Task: estimate the SevenNet-l3i5 (machine-learned potential) result for NdCoNi2B4 (space group Pm).
Answer: K_0 169 GPa

Q: What does PBEsol give for hexagonal NaSr2AsI2 (space group P-6m2, hexagonal)?
A: The K_0 is 25 GPa.

Q: What does MACE-MPA-0 (machine-learned potential) give for tetragonal ordered Mg0.8Zn0.2O (space group I4/m, tetragonal)?
A: The K_0 is 154 GPa.

Q: What does MACE-MPA-0 (machine-learned potential) give for trigonal YTiSO6 (space group P312, trigonal)?
A: The K_0 is 143 GPa.

Task: estimate the PET-OMat-S+D3(BJ) (machine-learned potential) result for monoclinic CaCdBr4 (space group C2/m, monoclinic).
Answer: K_0 17 GPa

Task: estimate the PET-OMat-S (machine-learned potential) result for monoclinic SnSi11 (space group Cm, monoclinic).
Answer: K_0 80 GPa

Q: What does PET-OMat-S (machine-learned potential) give for tetragonal SnSi5 (space group I-4m2, tetragonal) (on the lattice of GeSi5)?
A: The K_0 is 105 GPa.

Q: What does PBE give for orthorhombic CaMgAsCl (space group Pmm2, orthorhombic)?
A: The K_0 is 38 GPa.

Task: estimate the PET-OMat-S (machine-learned potential) result for cubic K2CrAgBr6 (space group Fm-3m, cubic).
Answer: K_0 25 GPa

Q: What does PBE give for monoclinic Sr4AlVO8 (space group C2/m, monoclinic)?
A: The K_0 is 121 GPa.

Q: What does PET-OMat-S (machine-learned potential) give for hexagonal Ta6AlSiC4 (space group P-6m2, hexagonal)?
A: The K_0 is 232 GPa.

Task: estimate the PET-OMat-S (machine-learned potential) result for cubic FeRhAl2 (space group Fm-3m, cubic) (on the lattice of LiRhAl2).
Answer: K_0 110 GPa

Q: What does SevenNet-l3i5 (machine-learned potential) give for HfZr2TiN4 (space group C2)?
A: The K_0 is 260 GPa.

Q: What does PET-OMat-S (machine-learned potential) give for trigonal ScAlAs2 (space group P3m1, trigonal)?
A: The K_0 is 57 GPa.

Task: estimate the GFN1-xTB (tight binding) result for Mo2S3Se (space group P3m1) (remark: doubtful: it relaxed to a cell whose proportions differ from the given one's by over 8%).
Answer: K_0 50 GPa

Task: estimate the PET-OMAD-S (machine-learned potential) result for trigonal HfZrCN (space group P3m1, trigonal).
Answer: K_0 212 GPa

Q: What does PET-OMAD-S+D3(BJ) (machine-learned potential) give for trigonal ordered Mg0.5Cd0.25Zn0.25S (space group P3m1, trigonal)?
A: The K_0 is 65 GPa.

In the lab, AgInSe2 (chalcopyrite, I-42d) shows a bulk modulus of 42 GPa.
Task: estimate the PBEsol result for AgInSe2 (space group P3m1).
Answer: K_0 51 GPa

In the lab, BaS (Fm-3m) shows a bulk modulus of 55.1 GPa (diamond-anvil powder XRD).
Task: estimate the WC result for rock-salt BaS.
Answer: K_0 47 GPa

Task: estimate the r²SCAN result for cubic TiPtSi (space group F-43m, cubic) (on the lattice of TiNiSi).
Answer: K_0 357 GPa

Q: What does PBE give for trigonal AlBNP (space group P3m1, trigonal)?
A: The K_0 is 162 GPa.

Task: estimate the PBEsol result for γ′-TiCo3.
Answer: K_0 195 GPa

When LaP (Fm-3m) is measured, the bulk modulus is 67 GPa.
Q: What does PBE+D4 give for NaCl-type LaP?
A: The K_0 is 78 GPa.

Experiment gives Co (Fm-3m) a bulk modulus of 187 GPa (fcc).
Task: estimate the PBE result for fcc Co.
Answer: K_0 215 GPa